Computed values

[BLYP] TaPt2 (Fd-3m): density of states within about 0.2 eV of the Fermi level = 1.040 states/eV per atom
[LAK] PtPd2Al (P4/mmm), on the lattice of PtPd2In: density of states within about 0.2 eV of the Fermi level = 0.815 states/eV per atom, mean Fermi velocity = 3.594 10⁵ m/s
[HSE06] Cd2Cu2PAs (P-6m2): density of states within about 0.2 eV of the Fermi level = 0.197 states/eV per atom
[PBEsol] Gd2Rh3Al (R-3m), under 2.5 GPa pressure: density of states within about 0.2 eV of the Fermi level = 0.454 states/eV per atom, spin polarisation near the Fermi level = -0.94 %, largest spin moment on one atom = 6.806 μB